First-principles data

[ωB97M-V//PBE0-D3(BJ)] gas-phase reaction SbH2(NHtBu) → SbH2(NH2) + Me2C=CH2 (remark: not checked against measurements): one-step enthalpic barrier at 298 K = 280.2 kJ mol⁻¹, Gibbs free energy of activation at 298 K and 1 bar (one step) = 278 kJ mol⁻¹, Gibbs free energy of activation at 500 K and 1 bar (one step) = 277 kJ mol⁻¹, Gibbs free energy of activation at 700 K and 1 bar (one step) = 277 kJ mol⁻¹
[ωB97M-V//PBE0-D3(BJ)] gas-phase reaction AsH2(tBu) + HF → AsH2F + isobutane (remark: not checked against measurements; the barrier from the reactants' complex may be much higher): single-step enthalpy of the transition state relative to separated reactants at 298 K = 225.7 kJ mol⁻¹, Gibbs free energy of activation at 298 K and 1 bar (one step, relative to separated reactants) = 266 kJ mol⁻¹, Gibbs free energy of activation at 500 K and 1 bar (one step, relative to separated reactants) = 295 kJ mol⁻¹, Gibbs free energy of activation at 700 K and 1 bar (one step, relative to separated reactants) = 323 kJ mol⁻¹
[PW6B95-D3(BJ)//ωB97X-D3(BJ)] gas-phase abstraction Nb((CH3)3CN)(N(CH3)2)3 + H → Nb(CH3C(CH2)(CH3)N)(N(CH3)2)3 + H2 (remark: the same calculation in ωB97M-V missed its lab check on activation energies): enthalpy of activation at 298 K (doublet pathway, from separated reactants) = 33.8 kJ mol⁻¹
[ωB97M(2)//PBE0-D3(BJ)] the gas-phase reaction WCp2H2 + NH3 → WCpH2(NH2) + CpH (remark: not checked against measurements; the saddle lies below the separated products; the barrier from the reactants' complex may be much higher): single-step enthalpy of the transition state relative to separated reactants at 298 K = 197.7 kJ mol⁻¹
[r2SCAN-D4//PBE0-D3(BJ)] gas-phase reaction Hf(NEt2)(OMe)3 → HfH(OMe)3 + EtN=CHMe (remark: not checked against measurements; the saddle lies below the separated products): one-step enthalpic barrier at 298 K = 149.5 kJ mol⁻¹
[ωB97M-V//ωB97X-D3(BJ)] gas-phase abstraction Cu(iPr-amd) + OH → Cu(CH3CH(CH3)NC(CH2)NCH(CH3)CH3) + H2O, iPr-amd: N,N'-diisopropylacetamidinate (remark: this method missed its lab check on activation energies): enthalpy of activation at 298 K (doublet pathway, from separated reactants) = -57.8 kJ mol⁻¹
[ωB97M-V//ωB97X-D3(BJ)] gas-phase ligand exchange Pt(acac)2 + BH3 → PtH(acac) + BH2OC(CH3)(CHC(CH3)(O)), acac: acetylacetonate (remark: not checked against measurements): enthalpy of activation at 298 K (singlet pathway, from separated reactants) = 24.2 kJ mol⁻¹
[PW6B95-D3(BJ)//ωB97X-D3(BJ)] gas-phase ligand exchange Cu(iPr-amd) + SiH2Cl2 → CuCl + SiH2ClN(C(CH3)(NCH(CH3)2))(CH(CH3)2), iPr-amd: N,N'-diisopropylacetamidinate (remark: not checked against measurements; a lower saddle may exist): enthalpy of activation at 298 K (singlet pathway, from separated reactants) = -46.9 kJ mol⁻¹
[ωB97M(2)//PBE0-D3(BJ)] the gas-phase reaction BH2(NEt2) → BH2(NHEt) + C2H4 (remark: not checked against measurements): one-step enthalpic barrier at 298 K = 366.6 kJ mol⁻¹
[ωB97M(2)//PBE0-D3(BJ)] gas-phase reaction InH2I → InH + HI (remark: not checked against measurements): one-step enthalpic barrier at 298 K = 183.4 kJ mol⁻¹
[r2SCAN-D4//ωB97X-D3(BJ)] the gas-phase protolysis MoF5 + HCl → MoClF4 + HF (remark: the same calculation in ωB97M-V missed its lab check on activation energies; the saddle lies below the separated products): enthalpy of activation at 298 K (doublet pathway, from separated reactants) = -12.7 kJ mol⁻¹
[PW6B95-D3(BJ)//ωB97X-D3(BJ)] the gas-phase ligand exchange Ir(CH2CHCH2)(CO)3 + BH3 → IrH(CO)3 + BH2CH2CHCH2 (remark: not checked against measurements; a lower saddle may exist): enthalpy of activation at 298 K (singlet pathway, from separated reactants) = 26.5 kJ mol⁻¹
[PBE0-D3(BJ)] gas-phase reaction SiF3(StBu) → SiF3(SH) + Me2C=CH2 (remark: not checked against measurements): one-step enthalpic barrier at 298 K = 174.7 kJ mol⁻¹, one-step activation entropy at 298 K and 1 bar = 19 J/(mol K)
[CCSD(T)//PBE0-D3(BJ)] gas-phase reaction Si(NEt2)(OMe)3 → Si(NHEt)(OMe)3 + C2H4 (remark: not checked against measurements): one-step enthalpic barrier at 298 K = 286.3 kJ mol⁻¹
[r2SCAN-D4//ωB97X-D3(BJ)] the gas-phase protolysis MoO2Cl2 + HN(CH3)2 → MoO2(N(CH3)2)Cl + HCl (remark: the same calculation in ωB97M-V missed its lab check on activation energies): enthalpy of activation at 298 K (singlet pathway, from separated reactants) = 24.6 kJ mol⁻¹
[ωB97M-V//PBE0-D3(BJ)] gas-phase reaction Zr(OEt)4 + HF → ZrF(OEt)3 + EtOH (remark: not checked against measurements; the reactants first form a complex; the barrier from the reactants' complex may be much higher): single-step enthalpy of the transition state relative to separated reactants at 298 K = -43.6 kJ mol⁻¹, Gibbs free energy of activation at 298 K and 1 bar (one step, relative to separated reactants) = -1 kJ mol⁻¹, Gibbs free energy of activation at 500 K and 1 bar (one step, relative to separated reactants) = 29 kJ mol⁻¹, Gibbs free energy of activation at 700 K and 1 bar (one step, relative to separated reactants) = 59 kJ mol⁻¹